Simulation summary

Within r2SCAN+rVV10, monoclinic Ba2Ca(O2)3 (C2/c, #15) is found to have a volume of 15.0 Å³ per atom.